According to PET-MAD-S 1.6 (machine-learned potential), Ru2GaP [P4/mmm, no. 123] has a bulk modulus of 224 GPa.